Compound	Space group	Method	Result
BiAgBaS₃	No. 11	r2SCAN+rVV10	elastic constant C11 57.4 GPa; elastic constant C12 38.0 GPa; elastic constant C13 32.7 GPa; elastic constant C22 102 GPa; elastic constant C23 32.1 GPa; elastic constant C33 94.2 GPa
ScAuO₂	No. 194	r2SCAN	elastic constant C11 216 GPa; elastic constant C12 75.6 GPa; elastic constant C13 113 GPa; elastic constant C33 383 GPa; elastic constant C44 17.7 GPa
C₂₈H₂₂Cl₄N₂Pt	No. 2	r2SCAN+rVV10	elastic constant C44 3.9 GPa; elastic constant C55 6.0 GPa; elastic constant C66 5.2 GPa; elastic constant C14 -0.7 GPa; elastic constant C15 -1.1 GPa; elastic constant C16 -1.5 GPa
PdBa₂Sb₂	No. 12	r2SCAN+rVV10	elastic constant C11 75.3 GPa; elastic constant C12 26.7 GPa; elastic constant C13 27.6 GPa; elastic constant C22 73.5 GPa; elastic constant C23 32.7 GPa; elastic constant C33 71.7 GPa
Rb₃CO₃F	No. 167	r2SCAN	elastic constant C11 47.5 GPa; elastic constant C12 20.1 GPa; elastic constant C13 22.3 GPa; elastic constant C33 39.4 GPa; elastic constant C44 11.6 GPa; elastic constant C14 0.6 GPa
W₂VNb₆	No. 12	r2SCAN	elastic constant C11 278 GPa; elastic constant C12 152 GPa; elastic constant C13 171 GPa; elastic constant C22 292 GPa; elastic constant C23 156 GPa; elastic constant C33 266 GPa
Bi₃ScSr₃	No. 12	r2SCAN+rVV10	elastic constant C11 59.9 GPa; elastic constant C12 14.3 GPa; elastic constant C13 23.3 GPa; elastic constant C22 47.1 GPa; elastic constant C23 24.0 GPa; elastic constant C33 52.6 GPa
LaF₃ (lanthanum fluoride)	No. 194	r2SCAN	elastic constant C11 177 GPa; elastic constant C12 125 GPa; elastic constant C13 60.3 GPa; elastic constant C33 250 GPa; elastic constant C44 26.6 GPa